Task: estimate the r²SCAN result for Al<sub>8</sub>CoSc<sub>2</sub> [P4/mmm, no. 123].
Answer: root-mean-square band velocity at E<sub>F</sub> 6.02 10⁵ m/s, intraband plasma frequency for a-axis polarisation 4.88 eV, plasma energy along the b direction 4.88 eV and c-axis plasma energy ħω_p 2.82 eV

Task: estimate the r²SCAN result for Ba3Ga3As [Imm2].
Answer: root-mean-square band velocity at E<sub>F</sub> 3.29 10⁵ m/s, intraband plasma frequency for a-axis polarisation 2.65 eV, plasma energy along the b direction 1.65 eV and c-axis plasma energy ħω_p 0.72 eV

Q: What does r²SCAN give for PbTi<sub>3</sub> [P6<sub>3</sub>/mmc, no. 194]?
A: The root-mean-square band velocity at E<sub>F</sub> is 2.19 10⁵ m/s, the intraband plasma frequency for a-axis polarisation is 1.92 eV, the plasma energy along the b direction is 1.92 eV and the c-axis plasma energy ħω_p is 2.69 eV.

Q: What does r²SCAN give for Sc2ZrAg [P4/mmm]?
A: The root-mean-square band velocity at E<sub>F</sub> is 3.64 10⁵ m/s, the intraband plasma frequency for a-axis polarisation is 4.23 eV, the plasma energy along the b direction is 4.23 eV and the c-axis plasma energy ħω_p is 3.36 eV.

Task: estimate the r²SCAN result for Sr7Au5 [C2/m].
Answer: root-mean-square band velocity at E<sub>F</sub> 3.96 10⁵ m/s, intraband plasma frequency for a-axis polarisation 2.44 eV, plasma energy along the b direction 2.26 eV and c-axis plasma energy ħω_p 2.52 eV

Q: What does r²SCAN give for Be<sub>2</sub>NbZr [Amm2, no. 38]?
A: The root-mean-square band velocity at E<sub>F</sub> is 2.94 10⁵ m/s, the intraband plasma frequency for a-axis polarisation is 3.66 eV, the plasma energy along the b direction is 3.46 eV and the c-axis plasma energy ħω_p is 3.31 eV.

Q: What does r²SCAN give for BeHf<sub>3</sub>N [Cmcm, no. 63]?
A: The root-mean-square band velocity at E<sub>F</sub> is 3.57 10⁵ m/s, the intraband plasma frequency for a-axis polarisation is 5.20 eV, the plasma energy along the b direction is 2.63 eV and the c-axis plasma energy ħω_p is 2.89 eV.

Task: estimate the r²SCAN result for Ru<sub>2</sub>Ge [Pnma, no. 62].
Answer: root-mean-square band velocity at E<sub>F</sub> 2.79 10⁵ m/s

Task: estimate the r²SCAN result for L12 In<sub>3</sub>Y.
Answer: root-mean-square band velocity at E<sub>F</sub> 9.04 10⁵ m/s, intraband plasma frequency for a-axis polarisation 6.51 eV, plasma energy along the b direction 6.51 eV and c-axis plasma energy ħω_p 6.51 eV

Q: What does r²SCAN give for Cd<sub>2</sub>Pt<sub>3</sub> [P4/m, no. 83]?
A: The root-mean-square band velocity at E<sub>F</sub> is 5.59 10⁵ m/s, the intraband plasma frequency for a-axis polarisation is 4.30 eV, the plasma energy along the b direction is 4.30 eV and the c-axis plasma energy ħω_p is 4.64 eV.

Task: estimate the r²SCAN result for Cu<sub>2</sub>Te<sub>3</sub> [C2/m, no. 12].
Answer: root-mean-square band velocity at E<sub>F</sub> 5.98 10⁵ m/s, intraband plasma frequency for a-axis polarisation 3.44 eV, plasma energy along the b direction 4.27 eV, c-axis plasma energy ħω_p 4.19 eV and average plasma frequency parallel to the layers calculated with r2SCAN 3.88 eV

Task: estimate the r²SCAN result for Ca<sub>8</sub>N<sub>5</sub> [C2/m, no. 12].
Answer: root-mean-square band velocity at E<sub>F</sub> 2.48 10⁵ m/s, intraband plasma frequency for a-axis polarisation 1.09 eV, plasma energy along the b direction 1.32 eV and c-axis plasma energy ħω_p 1.23 eV

Q: What does r²SCAN give for Zr<sub>3</sub>Mg<sub>3</sub>N [Fd-3m, no. 227]?
A: The root-mean-square band velocity at E<sub>F</sub> is 1.75 10⁵ m/s, the intraband plasma frequency for a-axis polarisation is 1.62 eV, the plasma energy along the b direction is 1.62 eV and the c-axis plasma energy ħω_p is 1.62 eV.

Q: What does r²SCAN give for Ni3B [Pnma]?
A: The root-mean-square band velocity at E<sub>F</sub> is 2.62 10⁵ m/s, the intraband plasma frequency for a-axis polarisation is 2.83 eV, the plasma energy along the b direction is 3.88 eV and the c-axis plasma energy ħω_p is 3.86 eV.

Task: estimate the r²SCAN result for SnPtSr [Pnma, no. 62].
Answer: root-mean-square band velocity at E<sub>F</sub> 5.38 10⁵ m/s, intraband plasma frequency for a-axis polarisation 2.84 eV, plasma energy along the b direction 3.85 eV and c-axis plasma energy ħω_p 3.47 eV

Q: What does r²SCAN give for TaTe<sub>5</sub> [Cmcm, no. 63]?
A: The root-mean-square band velocity at E<sub>F</sub> is 5.62 10⁵ m/s and the average plasma frequency parallel to the layers calculated with r2SCAN is 4.34 eV.